Crystal  Symmetry  Method  Bulk modulus [GPa]
AlIr₂Y₂  Immm, #71  r²SCAN  131